Formula & Symmetry & System & Functional & Result & measured \\
\hline
CoFe$_{3}$Ni$_{8}$ & P2/m & - & MACE-MPA-0 (machine-learned potential) & frequency of the lowest Γ-point optical mode (negative values denote imaginary frequencies) 114.2 cm^-1 & - \\
zinc-blende ZnS & F-43m & +2.4% shear strain between [001] and [110] & PBEsol & frequency of the lowest Γ-point optical mode (negative values denote imaginary frequencies) 276.5 cm^-1; ⟨ε$_{∞}$⟩ 6.101; static refractive index n(0) averaged over directions 2.470 & unstrained ZnS (cubic, F-43m): electronic permittivity = 5.1 (298 K), refractive index = 2.4 (at 632 nm, 298 K) \\
GeSb2Se4 & - & sheet & PBE & frequency of the lowest Γ-point optical mode (negative values denote imaginary frequencies) 28.56 cm^-1 & - \\
CuNi$_{2}$Sn & R3m & - & SevenNet-0 (machine-learned potential) & frequency of the lowest Γ-point optical mode (negative values denote imaginary frequencies) -25.65 cm^-1 & - \\